Simulation summary

the study of adsorption in BEEF-vdW (on RPBE's structures) run on NiRhAs (2 1 0) surface in No. 62, slab: large finished: BEEF-vdW ensemble uncertainty in the C adsorption energy = 0.32 eV, standard deviation σ_BEEF of the binding energy of adsorbed CH3 = 0.16 eV, σ_BEEF-vdW(ΔE_ads(C) − ΔE_ads(CH3)) = 0.25 eV
the study of adsorption in BEEF-vdW (on RPBE's structures) run on CsCl-type MgPd in Pm-3m, (110) surface, slab: large finished: BEEF-vdW ensemble uncertainty in the C adsorption energy = 0.39 eV, BEEF-vdW ensemble uncertainty in the O adsorption energy = 0.35 eV, BEEF-vdW error estimate for the adsorption energy of carbon relative to that of oxygen = 0.60 eV
the study of adsorption in BEEF-vdW (on RPBE's structures) run on Sr3Ni6Sb4As2 (1 3 0) surface in No. 71, slab: large finished: BEEF-vdW ensemble uncertainty in the C adsorption energy = 0.33 eV
the study of adsorption in BEEF-vdW (on RPBE's structures) run on Pd6CuTe (1 1 1) surface in No. 225, slab: large finished: BEEF-vdW ensemble uncertainty in the C adsorption energy = 0.34 eV, standard deviation σ_BEEF of the binding energy of adsorbed CH3 = 0.16 eV, σ_BEEF-vdW(ΔE_ads(C) − ΔE_ads(CH3)) = 0.37 eV
the study of adsorption in BEEF-vdW (on RPBE's structures) run on BaPdGe2 (0 0 1) surface in No. 59 finished: BEEF-vdW ensemble uncertainty in the C adsorption energy = 0.31 eV, standard deviation σ_BEEF of the binding energy of adsorbed CH3 = 0.22 eV, σ_BEEF-vdW(ΔE_ads(C) − ΔE_ads(CH3)) = 0.32 eV